Computed values

Pt2Cd3Ga [Pn-3m] was studied in PET-OMAD-S (machine-learned potential) (remark: doubtful: the cell and its end members may not have kept one structure), where its energy of mixing ΔE<sub>mix</sub> (reference states: PtCd<sub>2</sub> and PtGa<sub>2</sub>, both in space group Fm-3m) equals 44.84 meV per atom.